Computed values

| Compound | Symmetry | Functional | Result | measured |
|---|---|---|---|---|
| CuPdLa$_2$ | Amm2, orthorhombic | r²SCAN | average Bader charge of La 1.28 e; average Bader charge of Pd -1.47 e; average Bader charge of Cu -1.08 e | - |
| Bi$_4$Pd$_3$CaBa$_2$ | P-4m2, tetragonal | r2SCAN+rVV10 | EFG tensor eigenvalue V$_{zz}$ for Ba 5.17 ×10²¹ V/m²; asymmetry parameter of the electric field gradient at Ba 0.09; absolute value of the nuclear quadrupole coupling constant of barium 29.5 MHz; position of the highest-frequency peak in the barium NQR spectrum 14.8 MHz; EFG tensor eigenvalue V$_{zz}$ for Ca -0.12 ×10²¹ V/m²; asymmetry parameter of the electric field gradient at Ca 0.00 | - |
| Ga$_5$InMg$_2$ | Pbam, orthorhombic | r²SCAN | width of the photon-energy range with hyperbolic dispersion 0.00 eV; average imaginary part of the interband relative permittivity (800–2500 nm) 97 | - |
| chalcopyrite zinc germanium dinitride | - | GW (G0W0@r2SCAN) | calculated bandgap 3.2 eV | ZnGeN2 (Pna21): band gap 3.4 eV (direct) |
| FeLa$_7$Br$_{12}$ | R-3, rhombohedral | r2SCAN+rVV10 | net spin moment 0.0 Bohr magnetons per atom | - |
| La2Ni2Zn | Immm | r²SCAN | nearest-neighbour bond length d(Ni–Zn) 2.59 angstrom; nearest-neighbour bond length d(La–Ni) 2.89 angstrom | - |
| B2 ScAg | Pm-3m | r²SCAN | R at λ = 450 nm 38 %; R at λ = 550 nm 31 %; R at λ = 633 nm 43 %; R at λ = 650 nm 46 % | - |
| Sr(BF$_4$)$_2$ (strontium tetrafluoroborate) | C2/m, monoclinic | r²SCAN | rigidity modulus 12.8 GPa; Young's modulus E 34.8 GPa; transverse contraction ratio 0.35; crystal density 3.33 g/cm^3; bulk modulus of elasticity 36.2 GPa; A$_U$ 9.0 | - |